Simulation summary

r2SCAN+rVV10 predicts that CaIn$_2$P$_2$ (0001) with a NbP (101) overlayer, coincidence cell 2 has a shortest distance across of 2.54 Å and an interface dipole of -0.118 eV.